DFT results

Pt2IrCo3Ti2 (#12) by DFT (PBEsol) => formation energy referenced to the R-3m phases of Ti2Co3Ir3 and Ti2Co3Pt3 1.738 meV per atom, VRH Poisson's ratio 0.203, polycrystalline longitudinal sound velocity 5.171 km/s, polycrystalline transverse sound velocity 3.156 km/s, θ_D from elastic constants 441.0 K